Computed values

ScPd4Au3 in I4/mmm was studied in r2SCAN, where its ε′(633 nm) equals -4.0 and its imaginary part of the relative permittivity at 633 nm equals 25.

MgHfCuIn in P4mm was studied in r2SCAN, where its ε′(633 nm) equals 4.4 and its imaginary part of the relative permittivity at 633 nm equals 21.